DFT results

a-InGaZnO (In:Ga:Zn = 3:2:1), Ga atom (bonded to 4 O; 3.22 Å from the defect) at interstitial H (charge -1; as H on metal; nearest metals In at 1.7 Å, Zn at 2.8 Å, In at 3.1 Å, Ga at 3.2 Å and Ga at 3.2 Å)
functional: r2SCAN
remark: such values missed their lab check; a learned potential made the glass; usually not the lowest form at this charge
C_Q(⁷¹Ga): -19.1 MHz
quadrupole asymmetry parameter η: 0.78

amorphous InGaZnO4 (cooled at 270 K/ps), Ga atom (bonded to 4 O at 1.82 to 1.87 Å), defect-free, quenched sample 2
functional: HSE06 on r2SCAN geometries
remark: such values missed their lab check; a learned potential made the glass
C_Q(⁷¹Ga): 9.8 MHz